First-principles data

Within GGA-PBE, Na2Al2SiSb (space group P4mm) (remark: doubtful) is found to have a density of states within about 0.2 eV of the Fermi level of 0.300 states/eV per atom.